Simulation summary

Q: What does DFT-PBEsol give for Ni2Al2Co2TaTi (Cm)?
A: The density is 8.489 g/cm3, the mean nearest-neighbour distance is 2.498 Å, the a is 7.353 Å, the unit-cell edge length b is 7.242 Å, the unit cell dimension c is 8.400 Å and the lattice parameter β (conventional cell) is 115.0 °.

Q: What does DFT-r2SCAN give for Mo4Pd5Pt3 (C2)?
A: The density is 13.88 g/cm3, the mean nearest-neighbour distance is 2.722 Å, the a is 9.165 Å, the unit-cell edge length b is 8.260 Å, the unit cell dimension c is 4.812 Å and the lattice parameter β (conventional cell) is 99.50 °.

Task: estimate the DFT-r2SCAN result for Ni2Pd4Si7Ge (Cm).
Answer: density 6.421 g/cm3, mean nearest-neighbour distance 2.362 Å, a 17.67 Å, unit-cell edge length b 3.743 Å, unit cell dimension c 6.385 Å and lattice parameter β (conventional cell) 95.64 °

Task: estimate the DFT-r2SCAN result for ReSrBa2O6 (I4/m).
Answer: density 6.824 g/cm3, mean nearest-neighbour distance 2.140 Å, a 6.009 Å, unit cell dimension c 8.686 Å, mean bond length at the Ba site for 6-fold coordination 2.857 Å and mean bond length at the Sr site for 6-fold coordination 2.413 Å

Q: What does DFT-r2SCAN give for Ir2Rh3NiPt (P-1)?
A: The density is 16.43 g/cm3, the mean nearest-neighbour distance is 2.635 Å, the a is 4.654 Å, the unit-cell edge length b is 7.086 Å, the unit cell dimension c is 7.100 Å and the mean bond length at the Pt site for 12-fold coordination is 2.701 Å.

Task: estimate the DFT-r2SCAN result for Au4PtNiCd6 (I4/mmm).
Answer: density 13.24 g/cm3, mean nearest-neighbour distance 2.862 Å, a 4.281 Å, unit cell dimension c 23.48 Å, mean bond length at the Pt site for 12-fold coordination 2.867 Å and mean bond length at the Ni site for 12-fold coordination 2.867 Å

Task: estimate the DFT-r2SCAN result for AuRhBa4 (P4/mmm).
Answer: density 6.088 g/cm3, mean nearest-neighbour distance 3.311 Å, a 5.454 Å, unit cell dimension c 7.788 Å and mean bond length at the Ba site for 10-fold coordination 3.662 Å

Task: estimate the DFT-r2SCAN result for Hf4N5 (I4/m).
Answer: density 11.62 g/cm3, mean nearest-neighbour distance 2.164 Å, a 7.133 Å, unit cell dimension c 4.401 Å and mean bond length at the N site for 4-fold coordination 2.193 Å